rev-vdW-DF2 gives an ordered monolayer of the aminosilane C16H21NSi (O-H* + R-SiMe2(NMe2) → O-SiMe2R* + HNMe2, R = biphenyl-4-yl) on α-quartz SiO2(0001) slab with a geminal hydroxyl coverage of 9.7 OH/nm² (2-molecule cell, 1.95 molecules/nm²) (remark: not checked against measurements) an average reaction energy per adsorbate (uncoated surface and gas as reference, negative = favourable) of -1.15 eV and a grafting energy per unit area from the vapour onto the ungrafted surface (negative = favourable) of -2.2 eV/nm².
r2SCAN predicts that P on Dy's site in Dy2O3 [Ia-3] (on the 8a site with 6 O neighbours at a mean 2.28 Å) has a nearest-neighbour P–O distance, charge state +2 of 1.54 Å, a P off-site displacement, q = +2 of 0.70 Å, a nearest-neighbour P–O distance, charge state 0 of 1.68 Å and a P off-site displacement, q = 0 of 0.56 Å.
BEEF-vdW on rescaled rev-vdW-DF2 geometries predicts that B absorbed interstitially just beneath the NiSi(111) surface with Ni/Si termination (axes b < a < c, 1.3 B atoms/nm², most stable site 2.15 to 4.3 Å deep) (remark: the same calculation in rev-vdW-DF2 missed its lab check on pure metals) has a solution energy of boron with respect to gaseous BH3 less 3/2 H2 (exothermic negative) of 0.66 eV and an energy referenced to boron adsorbed on the surface of 1.53 eV.
HSE06 gives Fe_Mo–H_ad complex in free-standing monolayer 2H-MoS2 (remark: not checked against measurements) an E_b for neutral pair from neutral constituents (positive if bound) of 1.76 eV.
harmonic transition-state theory on r2SCAN+rVV10//rev-vdW-DF2 predicts that the dissociation of adsorbed AlH(CH3)2 into adsorbed AlH(CH3) and CH3 on Al-terminated θ-CuAl2(001) with 6.8 preadsorbed CH3 per nm² (simulation cell of 1.46 nm² in the surface plane) (remark: the same calculation in rev-vdW-DF2 missed its lab check on clean surfaces' barriers; the saddle has no imaginary mode on a rigid slab; the surface itself rearranges; the layer rearranges into a higher form than its reference, and a lower one may exist) has a log10 γ (reaction probability per gas-phase collision with the surface, no blocking by the layer, 300 °C) of -0.3.
HSE06 predicts that a pair made of a vacancy on the Y sublattice and H in an interstitial position in cubic Y2O3 [Ia-3] (lowest-energy configuration for each charge state) (remark: not checked against measurements) has a trace of the relaxation volume tensor for q = -2, E_F at the VBM of 7.4 Å3, a trace of the relaxation volume tensor for q = -2, E_F at the CBM of -1.9 Å3, a lowest (most negative or least positive) strain derivative of the formation energy among defect orientations, (001) biaxial tension, charge state -2, Fermi level at the valence band maximum of -105 meV/%, a (dE_f/dε_∥)_max over orientations, (001) biaxial strain, tension positive, q = -2, E_F = E_VBM of -38 meV/%, a dE_f/dε for uniaxial stress ∥ [110] (ε > 0 in tension, q = -2, E_F = E_VBM, min. over orientations) of -52 meV/% and an upper limit over orientations of the formation energy vs. tensile strain slope, uniaxial stress along [110], charge -2, Fermi energy at the valence band edge of 21 meV/%.
rev-vdW-DF2 gives gaseous InAsC12H28, the monomer of In2(C8H18As)2(Et)4 (C8H18As has SMILES CC(C)(C)[As-]C(C)(C)C) (from the crystal with space group P2/c, 2 formula units per primitive cell) a net dipole moment of 0.92 D.
transition-state theory with Eckart tunneling on ωB97M-V//ωB97X-D3(BJ) predicts that the gas-phase abstraction Ru(PhEt)(chd) + CH3 → Ru(cyclo[CH2CHCHCHCHCH])(PhEt) + CH4 (PhEt: ethylbenzene, chd: 1,3-cyclohexadiene) (remark: not checked against measurements) has a log10(k_∞/k_coll) at 100 °C of -8.8, a log10(k_∞/k_coll) at 200 °C of -8.0, a log10(k_∞/k_coll) at 300 °C of -7.4 and a log10(k_∞/k_coll) at 400 °C of -6.9.
r2SCAN with semicore states predicts that an O atom (bonded to 2 In and 2 Zn at 1.96 to 2.24 Å) in amorphous In-Ga-Zn-O (In:Ga:Zn = 5:1:6) (quenched structure 1, no defects) (remark: such values missed their lab check; a learned potential made the glass) has a ¹⁷O quadrupolar coupling constant C_Q of -1.49 MHz.
RPBE predicts that a C dopant on a N site in rock-salt ZrN [Fm-3m] (remark: not checked against measurements) has a one third of the trace of the isotropic elastic dipole tensor, Tr(P)/3 (positive if the defect expands the lattice) of 2.9 eV.
optB88-vdW//r2SCAN+rVV10 gives the reaction HfCp(NMe2)3 → Hf(C5H5)(NMe2)2* + NMe2* (HfCp(NMe2)3 = (cyclopentadienyl)tris(dimethylamido)hafnium) at a full inhibitor layer of benzenethiol (bound by PhSH → C6H5S* + ½ H2; 5.4 per nm²), less one molecule per cell, on bare Cu(111) (1.48 nm² cell) (remark: not checked against measurements; a surface atom is drawn up, over an unknown barrier; from a constrained structure, not a true saddle; the inhibitors move aside, over an unknown barrier) a TS energy relative to separated reactants of 2.63 eV, a surface reaction barrier starting from the adsorbed state of 3.50 eV and a change in transition-state energy due to the inhibitor (inhibited − uninhibited, most favorable site on each) of 3.03 eV.
RPBE//rev-vdW-DF2 gives the step in which adsorbed Al(CH3)2BrCl and adsorbed TiBr3 react to give adsorbed Ti(CH3)Br3 and adsorbed Al(CH3)BrCl on Al-terminated Al3Ti(110) (remark: the program warned about an electronic state; the saddle is only one stage's, and another may be higher; DFT didn't follow the whole path) an activation energy relative to the separately adsorbed reactants of 1.15 eV.
DD-PBE0 on HSE06 geometries gives H in an interstitial position in GaP (0 charge state, S = 1/2, near-C3v symmetry) (remark: this charge is never the stable one) an integrated spin density summed over all Ga sites of 0.46 electrons, an integrated spin density summed over all H sites of 0.19 electrons and an integrated spin density summed over all P sites of 0.35 electrons.
r2SCAN with semicore states gives an O atom (bonded to 4 In at 2.12 to 2.33 Å) in amorphous indium gallium oxide with an atomic In:Ga ratio of 2:1 (quenched structure 1, no defects) (remark: such values missed their lab check; a learned potential made the glass; the sign means little, as η is near 1) a ¹⁷O quadrupolar coupling constant C_Q of -1.52 MHz.
HSE06 on r2SCAN+rVV10 geometries gives the noncentrosymmetric orthorhombic Pca2₁ polymorph of ZrO2 (epitaxial constraint: polar phase (111), biaxial strain +3%, orientation chosen by lowest energy for this phase) (remark: not checked against measurements) an offset of the highest occupied level from that of the polar Pca2_1 film, aligned at the anions of 0.00 eV and a CBO with respect to the polar Pca21 film, aligned at the anions of 0.00 eV.
PBE0-D3(BJ)//ωB97X-D3(BJ) gives the gas-phase dissociative electron attachment e⁻ + SnH3(CF3) → SnH3⁻ + CF3 (remark: not checked against measurements) a reaction threshold energy from thermochemistry at 0 K of 0.86 eV.
RPBE + Boltzmann transport predicts that YNi2Ge2 [I4/mmm] (remark: the same calculation in r2SCAN missed its lab check) has a λ_a at 295 K, electron mean free path from (ρλ)_a/ρ_ph,a of 3.96 nm, a c-axis electron mean free path at 295 K, ρλ/ρ_ph of 5.60 nm, a current-weighted electron mean free path along the a axis at 295 K of 5.15 nm and a current-weighted electron mean free path along the c axis at 295 K of 6.32 nm.
binary-encounter-Bethe (BEB) theory on Hartree-Fock orbitals with an ωB97M-V threshold predicts that gaseous Nb(NH2) (name: amidoniobium) (remark: not checked against measurements; Hartree-Fock's electronic state may differ from DFT's) has a Maxwell-averaged electron ionisation rate coefficient ⟨σv⟩ at T_e = 2 eV of 1.6e-15 m³/s, a Maxwell-averaged electron ionisation rate coefficient ⟨σv⟩ at T_e = 3 eV of 7.1e-15 m³/s, a Maxwell-averaged electron ionisation rate coefficient ⟨σv⟩ at T_e = 5 eV of 2.8e-14 m³/s and a Maxwell-averaged electron ionisation rate coefficient ⟨σv⟩ at T_e = 10 eV of 9.4e-14 m³/s.
HSE06 on r2SCAN geometries gives an O atom (bonded to 1 In, 1 Ga and 1 Zn; to 1 In, 1 Ga and 2 Zn without the defect; 2.81 Å from the defect) at interstitial H (charge -1; as H on metal; nearest metals Ga at 1.6 Å, In at 2.5 Å, In at 2.5 Å, Zn at 2.6 Å and Ga at 2.6 Å) in InGaZnO4 in a low-density amorphous state at 5.53 g/cm³ (remark: such values missed their lab check; a learned potential made the glass; usually not the lowest form at this charge) a ¹⁷O quadrupolar coupling constant C_Q of 5.03 MHz.
r2SCAN+rVV10 gives a free-standing (101) film of 8 cation layers cut from monoclinic (P21/c) HfO2 (with 2 H2O taken up on each face per 41 Å² cell) (remark: this method missed its lab check) a surface energy per unit area (mean of both faces, relative to the crystal and free H2O at 0 K) of 0.47 J m⁻² and a ΔE_ads per H2O vs. the bare slab (exothermic if negative) of -2.104 eV.
PBEsol + transition-state theory with r2SCAN vibrations predicts that the Si vacancy on Si-terminated C49 ZrSi2(130) (ideal cut, lowest-energy termination) (remark: the same calculation in r2SCAN missed its lab check on pure metals' adatoms; a lower path may exist; this ideal face wouldn't be stable in equilibrium) has a log10 D of the defect itself, not weighted by its concentration, in cm²/s at 300 °C across [001] of -18.2.
optB88-vdW//r2SCAN+rVV10 predicts that the reaction O-H* + MoO2Br2 → O-MoOBr2(OH)* on Cu2O(100) with a bridging OH density of 5.6 nm⁻², as a model of the native oxide on Cu (lateral cell area: 1.43 nm²) (remark: not checked against measurements) has an E(adsorbed products) − E(separated reactants), with the surface annealed of -1.38 eV.
HSE06 (partly with r2SCAN force constants) + T-matrix and Boltzmann transport predicts that W in an interstitial position in Si (charge q = 0, n_def = 1×10²⁰ cm⁻³) (remark: the same calculation in r2SCAN missed its lab check; from a small supercell, whose images affect the defect strongly) has an average phonon-defect relaxation rate 1/τ at 1 THz, force-constant change only of 0.034 ns⁻¹, an average phonon-defect relaxation rate 1/τ at 1.5 THz, force-constant change only of 0.21 ns⁻¹, an average phonon-defect relaxation rate 1/τ at 2 THz, force-constant change only of 0.96 ns⁻¹, an average phonon-defect relaxation rate 1/τ at 3 THz, force-constant change only of 27 ns⁻¹, an average phonon-defect relaxation rate 1/τ at 4 THz, force-constant change only of 160 ns⁻¹ and an average phonon-defect relaxation rate 1/τ at 6 THz, force-constant change only of 160 ns⁻¹.
PBEsol on rescaled r2SCAN geometries gives a substrate-free layer, 2.95 nm thick, parallel to the (110) plane of RuAl [Pm-3m] (number of atomic layers N = 14) (remark: not checked against measurements) an energy per atom relative to the bulk crystal at 0 K of 0.142 eV/atom and an effective surface energy γ_eff at 0 K (excess energy per nominal area) of 2.54 J m⁻².